Computed values

compound & functional & remark & reaction energy with each species adsorbed separately [eV] \\
\hline
surface reaction CHCHCHCHCH_ads → CHCHCCHCH_ads + H_ads on single-crystal Mo(110) & RPBE//rev-vdW-DF2 & not checked against measurements & -0.38 \\